{"formula": "α-cristobalite SiO₂(101) with 4.9 Q3 silanols (single Si-OH) per nm²", "case": "reaction O-Ni(C5H5)* + H2S → O-Ni(SH)* + CpH (co-reactant's ligand exchange; following O-H* + NiCp2 → O-Ni(C5H5)* + CpH; the grafted Ni is bonded to one O of the surface), 1.63 nm² supercell", "xc": "ωB97M-V//r2SCAN+rVV10", "remark": "r2SCAN+rVV10 missed its lab check on barriers; a spin crossing wasn't calculated", "activation energy from the adsorbed state [eV]": 1.48, "transition state energy with respect to the isolated reactants [eV]": 1.14, "activation energy of the reverse reaction starting from the adsorbed products [eV]": 1.18, "overall energy barrier including desorption (largest rise from any state to a later one) [eV]": 1.48}
{"formula": "(2×1) Si(100) with one fluorine atom chemisorbed on each atom of the surface dimers", "case": "etch step (*Si)2(*SiF)SiF → the surface without it + SiF2(g) (SiF2 leaving, with its neighbour's F; biaxially strained by -2%), cell area 1.14 nm²", "xc": "rev-vdW-DF2//r2SCAN+rVV10", "remark": "r2SCAN+rVV10 missed its lab check on barriers; for the first to leave a perfect terrace; the products lie above the transition state; the saddle covers only part of the step", "activation energy [eV]": 1.88, "overall energy barrier (largest increase from any state to a subsequent one, including desorption) [eV]": 3.74}
{"formula": "hydrogen-terminated Ge(001)-2×1 surface", "case": "reaction GeH3SiH3(g) + H* → GeH3* + SiH4(g) (exchange with a surface group; the molecule's Ge atom gives one of its own H atoms to the leaving group, and takes the surface's) at a surface Ge atom, 2.56 nm² supercell", "xc": "HSE06-D3(BJ)//r2SCAN+rVV10", "remark": "not checked against measurements; the saddle covers only part of the step", "activation energy from the adsorbed state [eV]": 1.56, "transition state energy with respect to the isolated reactants [eV]": 1.00, "activation energy of the reverse reaction starting from the adsorbed products [eV]": 1.82, "overall energy barrier including desorption (largest rise from any state to a later one) [eV]": 1.56}
{"formula": "β-Si₃N₄(0001) terminated with 6.0 NH₂ and 6.0 NH groups per nm²", "case": "reaction N-H* + W(NtBu)2(NMe2)2 → N-W(NtBu)(NHtBu)(NMe2)2* (addition across a double bond), cell area 1.50 nm²", "xc": "r2SCAN+rVV10", "remark": "not checked against measurements", "activation energy from the adsorbed state [eV]": 1.83, "ETS relative to the separated reactants [eV]": 0.99, "activation barrier for the reverse reaction [eV]": 1.05, "overall barrier Eb (biggest climb from any state to a downstream state in the energy diagram) [eV]": 1.83}